ordered Cd₀.₇₅Zn₀.₂₅Te in I4̄2m, p-type conduction by r2SCAN with spin–orbit coupling -> 300 K Seebeck coefficient when doped to 1e+18 carriers per cubic centimeter 467 uV/K, 300 K Seebeck coefficient when doped to 1e+19 carriers per cubic centimeter 273 uV/K, 300 K Seebeck coefficient when doped to 1e+20 carriers per cubic centimeter 108 uV/K, 300 K Seebeck coefficient when doped to 1e+21 carriers per cubic centimeter 31 uV/K
CaNb₂F₁₂ (calcium niobium fluoride) in C2, p-type conduction by r2SCAN with spin–orbit coupling (remark: The holes are so heavy that they may hop rather than move in bands, which the calculation assumes) -> 300 K Seebeck coefficient when doped to 1e+18 carriers per cubic centimeter 867 uV/K, 300 K Seebeck coefficient when doped to 1e+19 carriers per cubic centimeter 669 uV/K, 300 K Seebeck coefficient when doped to 1e+20 carriers per cubic centimeter 470 uV/K, 300 K Seebeck coefficient when doped to 1e+21 carriers per cubic centimeter 274 uV/K
cubic double perovskite Sr₂ZnMoO₆, n-type conduction by r2SCAN with spin–orbit coupling -> 300 K Seebeck coefficient when doped to 1e+18 carriers per cubic centimeter -682 uV/K, 300 K Seebeck coefficient when doped to 1e+19 carriers per cubic centimeter -484 uV/K, 300 K Seebeck coefficient when doped to 1e+20 carriers per cubic centimeter -290 uV/K, 300 K Seebeck coefficient when doped to 1e+21 carriers per cubic centimeter -120 uV/K
Sc2SeS2 in Immm, electrons by r2SCAN with spin–orbit coupling -> 300 K Seebeck coefficient when doped to 1e+18 carriers per cubic centimeter -458 uV/K, 300 K Seebeck coefficient when doped to 1e+19 carriers per cubic centimeter -267 uV/K, 300 K Seebeck coefficient when doped to 1e+20 carriers per cubic centimeter -134 uV/K, 300 K Seebeck coefficient when doped to 1e+21 carriers per cubic centimeter -77 uV/K
ordered Hg₀.₅Zn₀.₅Se in I4̄2d, p-type conduction by HSE06 with spin–orbit coupling -> 300 K Seebeck coefficient when doped to 1e+18 carriers per cubic centimeter 477 uV/K, 300 K Seebeck coefficient when doped to 1e+19 carriers per cubic centimeter 285 uV/K, 300 K Seebeck coefficient when doped to 1e+20 carriers per cubic centimeter 121 uV/K, 300 K Seebeck coefficient when doped to 1e+21 carriers per cubic centimeter 44 uV/K
cubic barium fluoride, p-type conduction by r2SCAN with spin–orbit coupling (remark: The holes are so heavy that they may hop rather than move in bands, which the calculation assumes) -> 300 K Seebeck coefficient when doped to 1e+18 carriers per cubic centimeter 883 uV/K, 300 K Seebeck coefficient when doped to 1e+19 carriers per cubic centimeter 684 uV/K, 300 K Seebeck coefficient when doped to 1e+20 carriers per cubic centimeter 486 uV/K, 300 K Seebeck coefficient when doped to 1e+21 carriers per cubic centimeter 287 uV/K
K3YF6 in P21/c, holes by r2SCAN with spin–orbit coupling (remark: The holes are so heavy that they may hop rather than move in bands, which the calculation assumes) -> 300 K Seebeck coefficient when doped to 1e+18 carriers per cubic centimeter 811 uV/K, 300 K Seebeck coefficient when doped to 1e+19 carriers per cubic centimeter 613 uV/K, 300 K Seebeck coefficient when doped to 1e+20 carriers per cubic centimeter 414 uV/K, 300 K Seebeck coefficient when doped to 1e+21 carriers per cubic centimeter 213 uV/K
TeSeO₄ in Cc, n-type conduction by HSE06 with spin–orbit coupling -> 300 K Seebeck coefficient when doped to 1e+18 carriers per cubic centimeter -592 uV/K, 300 K Seebeck coefficient when doped to 1e+19 carriers per cubic centimeter -394 uV/K, 300 K Seebeck coefficient when doped to 1e+20 carriers per cubic centimeter -200 uV/K, 300 K Seebeck coefficient when doped to 1e+21 carriers per cubic centimeter -47 uV/K
SrTiSi₂O₇ in Cmcm, n-type conduction by r2SCAN with spin–orbit coupling -> 300 K Seebeck coefficient when doped to 1e+18 carriers per cubic centimeter -739 uV/K, 300 K Seebeck coefficient when doped to 1e+19 carriers per cubic centimeter -541 uV/K, 300 K Seebeck coefficient when doped to 1e+20 carriers per cubic centimeter -344 uV/K, 300 K Seebeck coefficient when doped to 1e+21 carriers per cubic centimeter -158 uV/K
ordered CuGa₀.₅Al₀.₅Te₂ in I4̄, n-type conduction by HSE06 with spin–orbit coupling -> 300 K Seebeck coefficient when doped to 1e+18 carriers per cubic centimeter -394 uV/K, 300 K Seebeck coefficient when doped to 1e+19 carriers per cubic centimeter -209 uV/K, 300 K Seebeck coefficient when doped to 1e+20 carriers per cubic centimeter -90 uV/K, 300 K Seebeck coefficient when doped to 1e+21 carriers per cubic centimeter -36 uV/K
Be₄TeO₇ in F4̄3m, p-type conduction by r2SCAN with spin–orbit coupling -> 300 K Seebeck coefficient when doped to 1e+18 carriers per cubic centimeter 735 uV/K, 300 K Seebeck coefficient when doped to 1e+19 carriers per cubic centimeter 537 uV/K, 300 K Seebeck coefficient when doped to 1e+20 carriers per cubic centimeter 341 uV/K, 300 K Seebeck coefficient when doped to 1e+21 carriers per cubic centimeter 162 uV/K
Rb3(CO3)F in R-3c, electrons by HSE06 with spin–orbit coupling -> 300 K Seebeck coefficient when doped to 1e+18 carriers per cubic centimeter -408 uV/K, 300 K Seebeck coefficient when doped to 1e+19 carriers per cubic centimeter -217 uV/K, 300 K Seebeck coefficient when doped to 1e+20 carriers per cubic centimeter -70 uV/K